Computed values

Task: estimate the r2SCAN+rVV10 with HSE06 band edges result for a Nd_Bi center in guanajuatite (dibismuth triselenide) (4c site (0.01, 0.25, 0.17), most favorable growth conditions for this defect).
Answer: defect formation energy at mid-gap 0.20 eV

Task: estimate the r2SCAN result for a disordered solid solution of Zn0.75Mg1.25PN3 [Cmc2_1, No. 36].
Answer: mean Zn–N NN distance 2.05 Å and mean Mg–N NN distance 2.08 Å

Task: estimate the r2SCAN with HSE06 band edges result for a N_O center in NaLi3SiO4 [I4_1/a, No. 88] (on the 16f position with (x, y, z) = (0.05, 0.42, 0.7)).
Answer: zero-phonon line energy E_ZPL for capture of an electron by the defect with charge 0 3.31 eV, reorganisation energy λ for electron capture by a centre of charge 0 1.31 eV, average phonon energy ⟨ħω⟩ for electron trapping at a defect of charge 0 80 meV, lower-bound Huang-Rhys factor for capture of an electron by the defect with charge 0 16.4, classical barrier for nonradiative electron capture in the 0 charge state 0.77 eV and peak photon energy emitted if electron capture by the 0 charge state is radiative 2.00 eV

Task: estimate the r2SCAN with HSE06 band edges result for O vacancy in Dy2OS2 [P21/c] (remark: further charges may be stable; 4f levels left out).
Answer: (2+/1+) level relative to the valence band maximum 1.76 eV, (2+/1+) level's depth below the conduction band minimum 1.78 eV, (1+/0) level relative to the valence band maximum 2.62 eV and (1+/0) level's depth below the conduction band minimum 0.93 eV

Task: estimate the r2SCAN result for a neutral V_N center in NaCl-type manganese mononitride (nitrogen chemical potential at its upper limit).
Answer: ΔEf 0.75 eV

Task: estimate the HSE06 result for the (Mg_In + Al_In) complex in bixbyite diindium trioxide [Ia-3, No. 206].
Answer: E_bind (positive = bound) for (Al_In-Mg_In) (q = 0) formed from Al_In (q = 0) + Mg_In (q = 0) 0.14 eV and E_bind (positive = bound) for (Al_In-Mg_In) (q = -1) formed from Al_In (q = 0) + Mg_In (q = -1) -0.05 eV

Task: estimate the HSE06 result for the (N_C + Cl_C) complex in 4H-carborundum.
Answer: (0/1−) level relative to the valence band maximum 3.06 eV and (0/1−) level's depth below the conduction band minimum 0.08 eV

Q: What does HSE06 give for the (10-1) surface plane of barium metasilicate (BaSiO3) [C2/c, No. 15] (outermost layer O, subsurface Ba, from the bulk band edges)?
A: The E_vac − E_CBM is 1.13 eV.

Q: What does r2SCAN give for the (Si_Hf + Ga_Hf) complex in ordered Hf0.5Zr0.5O2 [Pc, No. 7] (alloy in an ordered configuration) (remark: some electrons of Ga_Hf–Si_Hf(-3) may be the host's own)?
A: The metastable (2−/3−) level relative to the valence band maximum is 4.27 eV.

Task: estimate the HSE06 result for the (N_i + N_i) complex in alpha-gallium mononitride.
Answer: E_bind (positive = bound) for (N_i-N_i) (q = +2) formed from N_i (q = +1) + N_i (q = +1) 1.76 eV, E_bind (positive = bound) for (N_i-N_i) (q = +1) formed from N_i (q = 0) + N_i (q = +1) 1.97 eV and E_bind (positive = bound) for (N_i-N_i) (q = 0) formed from N_i (q = 0) + N_i (q = 0) 1.65 eV

Q: What does r2SCAN give for the (S_O + Lu_Hf) complex in monoclinic hafnium(IV) oxide (remark: Lu_Hf–S_O(+7) may not be converged; S_O(+8) may not be converged; a level of Lu_Hf–S_O may be missing)?
A: The E_bind (positive = bound) for (Lu_Hf-S_O) (q = +7) formed from Lu_Hf (q = -1) + S_O (q = +8) is 1.84 eV.

Task: estimate the r2SCAN+rVV10 result for the (001) surface of Al2BiAs [I-42d] (ending in half a plane of Al over BiAs).
Answer: E_CBM − ESS (lowest unoccupied surface state) 0.33 eV and scalar surface stress ½ Tr f (positive if tensile) 0.3 N/m

Q: What does HSE06 give for a Li_i center in ferroelectric lithium metaniobate [R3c, No. 161] (remark: further charges may be stable)?
A: The photoluminescence linewidth at room temperature for recombination of a valence-band hole with the defect in charge state 0 is 0.58 eV.

Task: estimate the HSE06 result for K4Ti3S14(11-1) [C2/c, No. 15] (outermost layer K, subsurface S, from the bulk band edges).
Answer: E_vac − E_CBM 2.68 eV

Q: What does r2SCAN give for La2PtCuSn4(001) [Amm2, No. 38] (outermost layer half a layer of Sn, subsurface Sn and La)?
A: The WF is 4.78 eV.

Task: estimate the r2SCAN+rVV10 result for Bi2SnS4 [R-3m, No. 166].
Answer: exfoliation energy (E_exf) 17.6 meV/Å^2, energy cost per atom of exfoliating a layer 35 meV/atom and ionization potential of the 2D sheet 6.14 eV